{"compound": "NiFe₅", "space_group": "Cmmm", "method": "SevenNet-l3i5 (machine-learned potential)", "E_form [eV/atom]": -0.01}
{"compound": "SnAlCuO₄", "space_group": "Imma", "method": "MACE-MPA-0 (machine-learned potential)", "E_form [eV/atom]": -1.75}
{"compound": "Mo₂Nb₂Se₅S", "space_group": "Pm", "method": "r²SCAN", "E_form [eV/atom]": -0.80}
{"compound": "AlGa₄P₂As₃", "space_group": "R3m", "method": "r²SCAN", "remark": "doubtful: it includes the strain energy of another functional's geometry", "E_form [eV/atom]": -0.51}
{"compound": "Ga₃P₂Sb", "space_group": "Imm2", "method": "RPBE", "E_form [eV/atom]": -0.30}
{"compound": "TiHf₅N₆", "space_group": "P3̄m1", "method": "RPBE", "E_form [eV/atom]": -1.46}
{"compound": "Cd3ZnTe3Se", "space_group": "Amm2", "method": "AM05", "E_form [eV/atom]": -0.34}
{"compound": "tetragonal scheelite VBiO₄", "space_group": "I4₁/a", "method": "PBE", "E_form [eV/atom]": -1.98}
{"compound": "Ir₄C", "space_group": "Pm3̄m", "method": "LDA", "E_form [eV/atom]": 0.69}
{"compound": "AlGa₃As₄", "space_group": "Cm", "method": "PBE", "E_form [eV/atom]": -0.38}
{"compound": "SnSi₂GeO₈", "space_group": "P1̄", "method": "PBE", "E_form [eV/atom]": -2.05}
{"compound": "AlGaInAs₃", "space_group": "P3m1", "method": "SevenNet-0 (machine-learned potential)", "E_form [eV/atom]": -0.34}